MgCo6Ge6 [P6/mmm], -1% biaxial strain in the (10-10) plane; DFT (LDA); DOS near EF (about ±0.4 eV) 0.604 states/eV per atom
ReO3 [P6322]; DFT-PBEsol; DOS near EF (about ±0.4 eV) 0.261 states/eV per atom; energy relative to the Pm-3m phase 86.86 meV per atom
LuBa2Cu3O6 [P4/mmm], +2.4% uniaxial strain along [001]; PW91 (remark: doubtful); DOS near EF (about ±0.4 eV) 0.270 states/eV per atom
MnMoN2 [P-6m2], -1% biaxial strain in the (11-20) plane; DFT-PBEsol; DOS near EF (about ±0.4 eV) 0.479 states/eV per atom; maximum spin magnetic moment on a single atom 1.945 μB; E(ε) − E(0) 4.060 meV per atom; mean biaxial stress (tension positive) -7.309 GPa
Mo2Si5C7 [R3m], +3% biaxial strain in the (0001) plane, other dimensions held; DFT-PBEsol; DOS near EF (about ±0.4 eV) 0.268 states/eV per atom; E(ε) − E(0) 29.89 meV per atom; mean biaxial stress (tension positive) 13.78 GPa
VP2O7 [P21/c], -2.4% biaxial strain in the (001) plane; RPBE (remark: doubtful); DOS near EF (about ±0.4 eV) 0.309 states/eV per atom; spin polarization ratio near the Fermi energy 99.89 %
HfTaNb4N6 [Pm], -1.2% uniaxial strain along [010]; DFT-PBEsol (remark: doubtful: it relaxed to a cell whose proportions differ from the given one's by over 8%); DOS near EF (about ±0.4 eV) 0.278 states/eV per atom; E(ε) − E(0) 2.606 meV per atom; uniaxial stress (+ tensile, − compressive) -6.694 GPa
MoReS4 [Pmma]; PBE+D3(BJ); DOS near EF (about ±0.4 eV) 0.414 states/eV per atom
TaNbP2 [P3m1]; DFT-PBEsol; DOS near EF (about ±0.4 eV) 0.549 states/eV per atom
RhCo2CuAl2 [P-4m2]; DFT-PBEsol; DOS near EF (about ±0.4 eV) 1.022 states/eV per atom; spin polarization ratio near the Fermi energy -58.59 %; maximum spin magnetic moment on a single atom 1.645 μB
SnWS2Se2 [P3m1]; DFT-r2SCAN; DOS near EF (about ±0.4 eV) 0.204 states/eV per atom
WNbAlN3 [P-62m]; r2SCAN+rVV10; DOS near EF (about ±0.4 eV) 0.264 states/eV per atom
Ta5V3N8 [Fmm2]; DFT-r2SCAN; DOS near EF (about ±0.4 eV) 0.092 states/eV per atom
TaNbW2S8 [P1], -1% biaxial strain in the (100) plane; GFN1-xTB (tight binding) (remark: doubtful: the average over energy may be far from the value at the Fermi level itself, and can even change the other way); DOS near EF (about ±0.4 eV) 0.588 states/eV per atom
CeNi5 [P6/mmm], at 12 GPa, started as P6/mmm; DFT-r2SCAN; DOS near EF (about ±0.4 eV) 0.932 states/eV per atom; spin polarization ratio near the Fermi energy -39.11 %; maximum spin magnetic moment on a single atom 0.369 μB
Co4IrSi10 [C2/m]; DFT-r2SCAN; DOS near EF (about ±0.4 eV) 0.313 states/eV per atom
W2Mo5N7 [P-6m2], -2.25% biaxial strain in the (0001) plane, other dimensions held; DFT-PBE; DOS near EF (about ±0.4 eV) 0.528 states/eV per atom; E(ε) − E(0) 27.36 meV per atom; mean biaxial stress (tension positive) -19.73 GPa
MnFeP2 [Cc]; DFT-PBEsol; DOS near EF (about ±0.4 eV) 0.685 states/eV per atom; spin polarization ratio near the Fermi energy -31.64 %; maximum spin magnetic moment on a single atom 1.129 μB; configurational energy (Pmn21 ordering taken as zero) 11.53 meV per atom
TaNb2N3 [C2/m], at 15 GPa; DFT-PBEsol; DOS near EF (about ±0.4 eV) 0.396 states/eV per atom
Ti2TaNbO8 [Pm], +2.4% biaxial strain in the (100) plane, other dimensions held; DFT-PBE (remark: doubtful); DOS near EF (about ±0.4 eV) 0.515 states/eV per atom
TaWN2 [Pmm2], -0.75% biaxial strain in the (001) plane; DFT-PBE; DOS near EF (about ±0.4 eV) 0.398 states/eV per atom; E(ε) − E(0) 3.005 meV per atom; mean biaxial stress (tension positive) -6.000 GPa
Ba3SrZr2Nb2O12 [I4mm]; DFT-PBEsol; DOS near EF (about ±0.4 eV) 0.197 states/eV per atom
Pt6Li6Zn2SnGe [Fmm2]; LDA (VWN); DOS near EF (about ±0.4 eV) 0.393 states/eV per atom
Co5SbO12 [C2/m], +1.5% shear strain between [010] and [001]; PBE+D3(BJ); DOS near EF (about ±0.4 eV) 0.619 states/eV per atom; spin polarization ratio near the Fermi energy -68.63 %; maximum spin magnetic moment on a single atom 0.679 μB; E(ε) − E(0) 0.099 meV per atom; shearing stress 0.191 GPa
NbMo3S7Se [P3m1]; rev-vdW-DF2 (remark: doubtful); DOS near EF (about ±0.4 eV) 0.189 states/eV per atom
Pb5Si3C4 [Pm]; DFT-PBE; DOS near EF (about ±0.4 eV) 0.293 states/eV per atom
Lu2Ru2GeSi [Pmn21]; RPBE; DOS near EF (about ±0.4 eV) 0.655 states/eV per atom
GeSi9C2 [P3m1], +2.25% biaxial strain in the (0001) plane; DFT-r2SCAN; DOS near EF (about ±0.4 eV) 0.062 states/eV per atom
RuCoNi2Si8 [P2/m], -3% biaxial strain in the (001) plane, other dimensions held; DFT-PBEsol; DOS near EF (about ±0.4 eV) 0.224 states/eV per atom
K3W4O12 [Im-3m]; DFT (LDA); DOS near EF (about ±0.4 eV) 0.171 states/eV per atom
Nb2WMoS8 [Pmm2], +2% uniaxial strain along [100]; PBE+D3(BJ) (remark: doubtful); DOS near EF (about ±0.4 eV) 0.440 states/eV per atom
Ti5S8 [C2/m], +1.2% biaxial strain in the (001) plane; DFT-PBEsol; DOS near EF (about ±0.4 eV) 0.548 states/eV per atom; E(ε) − E(0) 1.796 meV per atom; mean biaxial stress (tension positive) 1.850 GPa